Simulation summary

compound  system  theory  remark  Si-C distance at the transition state (a bond that the reaction forms) [Å]  O-C distance at the transition state (a bond that the reaction forms) [Å]  silicon–oxygen separation in the transition state for the bond that breaks [Å]
amorphous SiO2 with 4.1 F per nm²  etch step (*O)3SiF + CF2(g) → (*O)2SiF-CF2-*O (CF2 inserting into the Si-O back bond), at a site with one Si that starts bonded to F at 1.56, O at 1.61, O at 1.62 and O at 1.64 Å, whose 1.62 Å bond breaks, 1.45 nm² cell  r2SCAN+rVV10  one patch of a glass that a learned potential made; one site of one small amorphous model; the surface is metastable, as it has a lower form  1.96  2.00  1.81